We ran DFT (r2SCAN) on a neutral O interstitial defect (O$_{\mathrm{i}}$) in ordered Na$_{0.5}$Li$_{1.5}$S in Fd$\bar{3}$m (24-atom supercell) and found that its largest shift of a host atom is 0.476 Å.
We ran DFT-PBE on a neutral Li interstitial defect (Li$_{\mathrm{i}}$) in Hf$_{2}$SrBaO$_{6}$ in Cmmm (30-atom supercell) and found that its largest shift of a host atom is 0.387 Å.
We ran DFT (LDA) on a neutral Sb interstitial in GaAlAsSb in P3m1 (under -2% of biaxial strain in the (0001) plane (on the ordered crystal's own axes), 36-atom cell) and found that its largest shift of a host atom is 2.585 Å.
When neutral interstitial O (O$_{\mathrm{i}}$) in alpha-quartz SiO$_{2}$ in P3$_{2}$21 (27-atom supercell) is calculated with DFT (LDA), the largest shift of a host atom is 0.891 Å.
We ran DFT-PBE on neutral interstitial O (O$_{\mathrm{i}}$) in PdLi$_{2}$O$_{2}$ in Immm (45-atom supercell) and found that its largest shift of a host atom is 0.357 Å.
We ran DFT (r2SCAN) on a neutral F interstitial defect (F$_{\mathrm{i}}$) in Nb$_{2}$O$_{5}$ in Pbam (28-atom supercell) and found that its largest shift of a host atom is 0.504 Å.
When a neutral O interstitial defect (O$_{\mathrm{i}}$) in ordered Ge$_{0.125}$Si$_{0.875}$ in R3m (32-atom supercell) is calculated with DFT-PBEsol, the largest shift of a host atom is 0.362 Å.
We ran DFT-PBE on neutral interstitial Sb (Sb$_{\mathrm{i}}$) in ordered In$_{0.4}$Al$_{0.6}$Sb in Cm (30-atom supercell) and found that its largest shift of a host atom is 1.416 Å.
When a neutral As-on-Al antisite (As$_{\mathrm{Al}}$) (4-fold site) in Al$_{3}$N$_{2}$As in Imm2 (30-atom supercell) is calculated with DFT-PBE, the largest shift of a host atom is 0.310 Å.
When a neutral O interstitial in SrPbTi2O6 in Pmm2 (40-atom cell) is calculated with DFT-PBEsol, the largest shift of a host atom is 0.767 Å.
We ran DFT-PBE on neutral interstitial B (B$_{\mathrm{i}}$) in Co$_{21}$Fe$_{2}$B$_{6}$ in Fm$\bar{3}$m (29-atom supercell) and found that its largest shift of a host atom is 0.044 Å.
We ran DFT-PBEsol on a neutral H interstitial defect (H$_{\mathrm{i}}$) in NbTaLi$_{2}$O$_{6}$ in R3 (40-atom supercell) and found that its largest shift of a host atom is 0.264 Å.
When neutral interstitial Mg (Mg$_{\mathrm{i}}$) in MgS in P6$_{3}$mc (64-atom supercell) is calculated with DFT (r2SCAN), the largest shift of a host atom is 0.261 Å.
When neutral interstitial Ga (Ga$_{\mathrm{i}}$) in GaS in P6$_{3}$mc (48-atom supercell) is calculated with PBE+D3(BJ), the largest shift of a host atom is 0.330 Å.
We ran DFT-PBE on a neutral vacancy on the O sublattice (V$_{\mathrm{O}}$) (site 1 of 4) in NbYO$_{4}$ in P2$_{1}$ (24-atom supercell) and found that its largest shift of a host atom is 0.360 Å.
We ran DFT (r2SCAN) on a neutral B interstitial defect (B$_{\mathrm{i}}$) in rock-salt HfN (54-atom supercell) and found that its largest shift of a host atom is 1.534 Å.